Simulation summary

DFT-HSE06 gives HoInTe2 [R-3m, No. 166] (remark: 4f levels left out) a calculated energy gap of 0.22 eV.